GaAlIn₆Ba (P4mm) by MS-B86bl (remark: doubtful: the cell and its end members may not have kept one structure) -> energy of mixing from BaIn6Ga2 and BaIn6Al2 in the P4/mmm structure 3.316 meV/atom